LDA predicts that a P-for-Ge substitution (PGe) in GaCa₂GeAs (space group P2₁/m) (sublattice concentration 1/6) (remark: doubtful: it includes the strain energy of another functional's geometry) has a substitutional energy of -0.5 eV.
r2SCAN gives a Mg-for-In substitution (MgIn) in Yb₃InC (ytterbium indium carbide) (space group Pm3̄m) (sublattice concentration 1/8) (remark: doubtful) a substitutional energy of 1.3 eV.
HSE06 predicts that Re substituting for Mn in YMnCo4 (space group F-43m) (1 in 4) has a substitutional energy of 1.4 eV.
BEEF-vdW gives a Ni-for-Si substitution (NiSi) in CaRhSi (calcium rhodium silicide) (space group P4/nmm) (sublattice concentration 1/8) (remark: doubtful: it includes the strain energy of another functional's geometry) a substitutional energy of 1.5 eV.
HSE06 gives an Al-for-Ge substitution (AlGe) (site 3 of 3) in ordered RhGe₀.₇₅Si₀.₂₅ (space group Pm) (sublattice concentration 1/12) a substitutional energy of -0.4 eV.
MACE-MPA-0 (machine-learned potential) gives N substituting for C (next to 6 Ta) in Zr2Ta2MoC5 (space group C2/m) (1 in 15) a substitutional energy of -0.8 eV.
HSE06 gives Tl substituting for In in Ba2AuInO4 (space group P4/mmm) (1 in 4) a substitutional energy of 3.0 eV.
r2SCAN+SOC predicts that a Ti-for-In substitution (TiIn) in In₆GaN₇ (indium gallium nitride) (space group R3̄) (sublattice concentration 1/12) (remark: doubtful: it includes the strain energy of another functional's geometry) has a substitutional energy of -2.5 eV.
PBEsol predicts that Ag substituting for Cu (site 2 of 4) in Y3Cu8Ga (space group Cm) (1 in 24) has a substitutional energy of 0.1 eV.
PBEsol predicts that Ti substituting for Lu (7-fold site) in Lu3TaO7 (space group C2221) (1 in 12) has a substitutional energy of 2.4 eV.
HSE06 gives a Sc-for-Lu substitution (ScLu) in LuIr₃B₂ (lutetium iridium boride) (space group P6/mmm) (sublattice concentration 1/6) a substitutional energy of 0.2 eV.
PET-MAD-S 1.6 (machine-learned potential) gives a P-for-C substitution (PC) (next to 1 Nb and 3 Ta) in NbTa₂SiC₄ (space group P3m1) (sublattice concentration 1/16) a substitutional energy of 1.2 eV.
r2SCAN predicts that Cd substituting for Al in NbCo4Al (space group F-43m) (1 in 4) has a substitutional energy of 1.3 eV.
r2SCAN-L gives Ag substituting for Mg (site 1 of 2) in MgHgS2 (space group P1) (1 in 8) (remark: doubtful: it includes the strain energy of another functional's geometry) a substitutional energy of 3.8 eV.
HSE06 gives a Ni-for-Pt substitution (NiPt) (next to 8 Pt and 4 Sc) in ScPt₅Pd₂ intermetallic (space group C2/m) (sublattice concentration 1/20) (remark: doubtful) a substitutional energy of -0.2 eV.
r2SCAN+rVV10 predicts that a Sb-for-Ge substitution (SbGe) (5-fold site) in Y₂Cu₄AlGe₃ (yttrium copper aluminum germanide) (space group C222) (sublattice concentration 1/9) has a substitutional energy of 0.2 eV.
r2SCAN gives Mn substituting for Mo in TiMoAl4 (space group I-4m2) (1 in 4) a substitutional energy of -0.3 eV.
rVV10 predicts that a Bi-for-Ta substitution (BiTa) in HfZrTaSe₆ (hafnium zirconium tantalum selenide) (space group P3m1) (sublattice concentration 1/4) has a substitutional energy of 1.2 eV.
r2SCAN predicts that P substituting for O (site 1 of 11) in Magnéli phase Ti6O11 (space group P-1) (1 in 22) has a substitutional energy of 6.7 eV.
r2SCAN+rVV10 gives an Au-for-Co substitution (AuCo) in Mn₂CoAl intermetallic (space group F4̄3m) (sublattice concentration 1/8) a substitutional energy of -0.2 eV.
LDA gives a Lu-for-Ca substitution (LuCa) in CdCaC₂O₆ (space group R3̄) (sublattice concentration 1/4) (remark: doubtful: it includes the strain energy of another functional's geometry) a substitutional energy of 1.1 eV.
PBEsol gives a Sn-for-Al substitution (SnAl) (site 4 of 6) in ordered Ga₀.₂₅Al₀.₇₅As (space group R3m) (sublattice concentration 1/18) a substitutional energy of 1.7 eV.
SOGGA gives a Ta-for-Nb substitution (TaNb) (next to 12 Al) in Ti₃Nb₃Al₁₀ intermetallic (space group Cmmm) (sublattice concentration 1/6) (remark: doubtful: it includes the strain energy of another functional's geometry) a substitutional energy of 0.4 eV.
rev-vdW-DF2 predicts that a Pt-for-Rh substitution (PtRh) (next to 10 Ir and 2 Rh) in Ir₅Rh₃ intermetallic (space group Cmmm) (sublattice concentration 1/12) (remark: doubtful: it includes the strain energy of another functional's geometry) has a substitutional energy of 0.3 eV.